Computed values

InGaZnO4 (R3m) with [Ta_In] = 7.7×10²⁰ cm⁻³ (6.25% of all In sites), crystal with Ga and Zn in separate layers, periodic array of neutral dopants, at the undoped r2SCAN lattice, no spin-orbit coupling by DFT (r2SCAN) (remark: not checked against measurements) -> mean energy of the second-lowest Ta d level in the conduction band (above the valence band edge) 3.60 eV, bottom of the second-lowest Ta d level in the conduction band (above the valence band edge) 3.47 eV, top of the second-lowest Ta d level in the conduction band (above the valence band edge) 3.83 eV, filling of the second-lowest Ta d level in the conduction band 0.0 %, share on Ta of the second-lowest Ta d level in the conduction band 57 %
In2O3:Ta (Ia-3, [Ta] = 9.5×10²⁰ cm⁻³, 3.12% of In sites), periodic array of neutral dopants, site beside 6 O, at the undoped r2SCAN lattice, site symmetry 2, no spin-orbit coupling by TASK on r2SCAN geometries (remark: not checked against measurements; another form is close in energy, and other methods may prefer it) -> mean energy of the second-lowest Ta d level in the conduction band (above the valence band edge) 5.45 eV, bottom of the second-lowest Ta d level in the conduction band (above the valence band edge) 5.33 eV, top of the second-lowest Ta d level in the conduction band (above the valence band edge) 5.64 eV, filling of the second-lowest Ta d level in the conduction band 0.0 %, share on Ta of the second-lowest Ta d level in the conduction band 41 %
SnO2 (P42/mnm) with a substitutional tantalum concentration of 1.1×10²¹ cm⁻³ (4.17% of the tin positions), periodic array of neutral dopants, at the undoped r2SCAN lattice, no spin-orbit coupling by LAK on r2SCAN geometries (remark: not checked against measurements) -> mean energy of the second-lowest Ta d level in the conduction band (above the valence band edge) 4.73 eV, bottom of the second-lowest Ta d level in the conduction band (above the valence band edge) 4.31 eV, top of the second-lowest Ta d level in the conduction band (above the valence band edge) 4.90 eV, filling of the second-lowest Ta d level in the conduction band 0.0 %, share on Ta of the second-lowest Ta d level in the conduction band 63 %
InGaZnO4 (R3m) with [Ta_Ga] = 7.7×10²⁰ cm⁻³ (6.25% of all Ga sites), crystal with Ga and Zn in separate layers, periodic array of neutral dopants, at the undoped r2SCAN lattice, no spin-orbit coupling by LAK on r2SCAN geometries (remark: not checked against measurements) -> mean energy of the second-lowest Ta d level in the conduction band (above the valence band edge) 4.55 eV, bottom of the second-lowest Ta d level in the conduction band (above the valence band edge) 4.45 eV, top of the second-lowest Ta d level in the conduction band (above the valence band edge) 4.61 eV, filling of the second-lowest Ta d level in the conduction band 0.0 %, share on Ta of the second-lowest Ta d level in the conduction band 51 %